First-principles data

Within LC-ωPBE, an N dangling bond (backed by two Si) near the interface of Si2N2O on Si(001) (3.2 Å into the amorphous Si2N2O from interface 2, total charge 0, reaction: N• + H2 → N-H + H) (remark: one path at one site in one model; not checked against measurements) is found to have a ΔE_rxn (separated reactants → separated products) of -0.72 eV.